According to PBE, schreibersite (Fe2NiP) has a heat of formation of -0.35 eV/atom.
According to r2SCAN, Li2VO2 [P-3m1] has a heat of formation of -2.07 eV/atom.